Simulation summary

a regular Si-O bond near the interface of SiO2 on GaN(1-100), 1.3 Å into the amorphous SiO2 from interface 1, total charge 0, reaction: among the atoms of Si-O + a free H atom, a step that forms O-H | r2SCAN+rVV10 (remark: one path at one site in one model; not checked against measurements) | ΔE_IS vs. the neutral site and an isolated H atom: -0.08 eV
V_O near the a-La2O3/a-SiO2 interface, 1.2 Å into the amorphous SiO2 from interface 1, total charge 0, reaction: Si-Si + a free H atom → Si• + H-Si, or a bridge of H | HSE06 (remark: one path at one site in one model; not checked against measurements) | ΔE_IS vs. the neutral site and an isolated H atom: 0.00 eV | transition-state energy relative to the neutral site plus a free H atom: 0.08 eV | relative energy of the final state, neutral site plus free H atom as reference: -1.21 eV